formula; symmetry; case; expt.; method; result
CaAl2Si2; P-3m1; Pb substituting for Al, 1 in 12; -; PBE; "lattice constant a 4.209 Å; c 7.091 Å; average of the 4 shortest interatomic distances from the doping site 2.732 Å; relative change in mean atomic volume 2.293 %"
monoclinic GeHfO₈TiZr; #5; -; -; r²SCAN; "lattice constant a 6.944 Å; cell parameter along the b axis 10.47 Å; c 4.910 Å"
GeSi3O8; P-4; Sb substituting for Si (site 2 of 2), 1 in 6; -; PBEsol; "lattice constant a 5.070 Å; c 7.525 Å; average of the 4 shortest interatomic distances from the doping site 1.990 Å; relative change in mean atomic volume 5.309 %"
cuprite-type Ag₂O; -; -; a = 4.72 Å (cuprite), density = 7143 kg/m³, or 7.143 g/cm³ (290 K); r²SCAN; "lattice constant a 4.754 Å; volumetric mass density 7.163 g/cm^3; mean distance to the closest neighbouring atom 2.059 Å; shortest interatomic distance d_min 2.059 Å"
orthorhombic Ge₂HfSi₂Ti; #22; -; -; PBE; "lattice constant a 5.043 Å; cell parameter along the b axis 8.644 Å; c 8.899 Å; volumetric mass density 7.324 g/cm^3; mean distance to the closest neighbouring atom 2.646 Å; shortest interatomic distance d_min 2.635 Å"
AuAlC2N4; C2/m; B substituting for C, 16.7% B; -; PBE; "lattice constant a 9.842 Å; cell parameter along the b axis 3.124 Å; c 6.331 Å; average of the 2 shortest interatomic distances from the doping site 1.343 Å; relative change in mean atomic volume -1.479 %"
tetragonal HfO₂; #137; substitutional N impurity at the O site, 1-in-16 replacement; -; r²SCAN; "lattice constant a 3.586 Å; c 5.144 Å; average of the 2 shortest interatomic distances from the doping site 2.076 Å; relative change in mean atomic volume 0.827 %"
orthorhombic NiPdSi₂; #31; -; -; PBE; "lattice constant a 3.414 Å; cell parameter along the b axis 5.429 Å; c 5.919 Å; volumetric mass density 6.699 g/cm^3; mean distance to the closest neighbouring atom 2.357 Å; shortest interatomic distance d_min 2.355 Å"
MoRu2Ir2Al4; P3m1; -; -; r²SCAN; "lattice constant a 4.085 Å; c 10.49 Å"
tetragonal Fe₂Ni₃Pt₃; #115; -; -; PBE; "lattice constant a 3.730 Å; c 7.554 Å"
tetragonal Cs₂FI; #127; -; -; PBEsol; "lattice constant a 8.704 Å; c 4.141 Å; volumetric mass density 4.358 g/cm^3; mean distance to the closest neighbouring atom 3.101 Å; shortest interatomic distance d_min 2.841 Å"
AlAu; -; slab model of the (100) surface, ~13 Å thick; -; PBE; "lattice constant a 3.380 Å; cell parameter along the b axis 6.471 Å; mean distance to the closest neighbouring atom 2.607 Å; vertical distance between the top and bottom atoms 11.33 Å"